Calculated properties

* I4/mmm TiH2(101) on F-43m BAs(110): r2SCAN+rVV10 with HSE06 band edges (remark: this method failed a lab check: a barrier's change between two metals on one substrate) electron barrier 1.20 eV, hole barrier 0.557 eV